Within DFT (r2SCAN), Cu12Sb4S13 (I-43m) is found to have a per-atom electron population of the occupied Cu(3d) states of 9.7, a barycentre of the filled part of the Cu 3d band referenced to the Fermi energy of -2.05 eV, a per-atom electron population of the occupied Sb(5s) states of 1.8, a barycentre of the filled part of the Sb 5s band referenced to the Fermi energy of -8.95 eV, a per-atom electron population of the occupied Sb(5p) states of 2.6 and a per-atom electron population of the occupied S(3p) states of 4.8.
Within DFT (r2SCAN), NiRuP6 (C2/m) is found to have an elastic constant C11 of 279 GPa, an elastic constant C12 of 70.7 GPa, an elastic constant C13 of 81.0 GPa, an elastic constant C22 of 291 GPa, an elastic constant C23 of 85.1 GPa and an elastic constant C33 of 303 GPa.
Within r2SCAN+rVV10, BaPt4Bi12 (Im-3) is found to have an average volume per atom of 29 Å³/atom.
BaPdCuGa2 (P4/nmm) was studied in DFT (r2SCAN), where its shortest Cu–Ga bond length equals 2.52 Å, its shortest Pd–Ga bond length equals 2.52 Å and its shortest Ba–Cu bond length equals 3.43 Å.
SnSiSe3 (P2_1/c) was studied in r2SCAN+rVV10, where its hole DOS mass mdh equals 2.6 m₀, its VB effective density of states at 300 K equals 1e+20 cm^-3 and its splitting of the top two valence bands equals 0.00 eV.
Within r2SCAN+rVV10, CsRu(NH3)6(ClO4)2Cl2 (R-3) is found to have an on-site magnetic moment m_Ru of 0.72 Bohr magnetons.
LaCuAu2 (C2/c) was studied in DFT (r2SCAN), where its resistivity–mean free path product along the worst axis equals 22.4 ×10⁻¹⁶ Ω m².
Sr3Ca2Bi3 (P6_3/mcm) was studied in r2SCAN+rVV10, where its on-site magnetic moment m_Sr equals 0.06 Bohr magnetons.
NaYCdF6 (P3) was studied in hybrid DFT (HSE06), where its calculated smallest direct gap equals 7.59 eV and its calculated band gap with SOC equals 7.45 eV.
Within r2SCAN+rVV10, K4Sm3NpS8 (R-3m) is found to have a me* (DOS) of 0.59 m₀, a CB effective density of states at 300 K of 1.1e+19 cm^-3, an E(next same-spin CB) − E(lowest CB) of 0.01 eV, a spin splitting between the conduction band edges of 0.12 eV, an effective hole mass of 2.2 m₀ and a hole DOS mass mdh of 2.7 m₀.
Within DFT (r2SCAN), Sr2Au3In4Bi (P-4m2) is found to have a real part of the relative permittivity at 633 nm of -6.9 and an ε2 at 633 nm of 16.
Ti3PdN (Imma) was studied in DFT (r2SCAN), where its bulk modulus equals 196 GPa.